We ran HSE06 ΔSCF on r2SCAN+rVV10 geometries on a Ta atom (in C8H24N4Ta; bonded to 4 N, and to O of the surface) of the adsorbed product of the step O-H* + Ta(NMe2)5 → O-Ta(NMe2)4* + HNMe2 on hydroxylated β-Ga2O3(010) surface with 5.8 terminal and 5.8 bridging OH groups per nm² (surface coverage 0.73 nm⁻²) (remark: not checked against measurements; the product may have lower forms; less sure for a transition metal in a compound) and found that its core-level Ta 4f7/2 binding-energy shift (relative to Ta bonded to 5 N in gaseous Ta(NMe2)5) is -0.14 eV.

When a Ta atom (in C12H29N3Ta; bonded to 3 N, and to 2 O of the surface) of the adsorbed product of the step O-H* + Ta(NtBu)(NEt2)3 → O-Ta(NtBu)(NEt2)2* + HNEt2 on hydroxylated hexagonal La2O3(0001) (10.0 OH/nm²) (surface coverage 0.83 nm⁻²) is calculated with PBEsol ΔSCF on r2SCAN+rVV10 geometries (remark: not checked against measurements; one of several forms of this termination; the surface is metastable, as it has a lower form; the product may have lower forms; a little less sure, as it converged slowly; less sure for a transition metal in a compound), the core-level Ta 4f7/2 binding-energy shift (relative to Ta bonded to 4 N in gaseous Ta(NtBu)(NEt2)3) is -1.14 eV.

We ran PBEsol ΔSCF on r2SCAN+rVV10 geometries on a surface Ta atom (bonded to 5 N, and to Se of the adsorbate; 0.6 Å below the adsorbate-free surface's top heavy atom) beside reacted H2Se (split into HSe (on Ta) and H (on N)) on TaN(100) (cubic, clean, distorted) (surface coverage 0.65 nm⁻²) (remark: its lab check passed, but had no case like this; the thin slab distorts; the surface is metastable, as it has a lower form; the slab is probably too thin, so it may be 0.4 eV off; other products may be lower) and found that its core-level Ta 4f7/2 binding-energy shift (relative to the substrate's own line) is -0.24 eV.

We ran PBEsol ΔSCF on r2SCAN+rVV10 geometries on a Ta atom (in C12H29N3Ta; bonded to 3 N, and to N of the surface) of the adsorbed product of the step Ta(NtBu)(NEt2)3 → Ta(NtBu)(NEt2)2* + NEt2* on bare TiN(100) (coverage 0.86 per nm²) (remark: not checked against measurements; the product may have lower forms; less sure for a transition metal in a compound) and found that its core-level Ta 4f7/2 binding-energy shift (relative to Ta bonded to 4 N in gaseous Ta(NtBu)(NEt2)3, after adding the adsorbate-free surface's work function) is -1.78 eV.